Simulation summary

r2SCAN+rVV10 gives a surface Hf atom (bonded to 4 O and 2 F, and to O of the adsorbate; 1.1 Å below the adsorbate-free surface's top heavy atom) beside intact adsorbed O3 on monoclinic HfO2 with a fluorinated (001) face carrying bridging fluorine at an areal density of 7.6 nm⁻² (coverage 0.95 per nm²) (remark: one of several forms of this termination; the surface is metastable, as it has a lower form) a shortest Hf-O bond distance of 1.94 Å, a longest Hf-O bond distance of 2.20 Å, a shortest Hf-F bond distance of 2.09 Å, a longest Hf-F bond distance of 2.14 Å and a length of the Hf-O bond to the adsorbed species of 2.40 Å.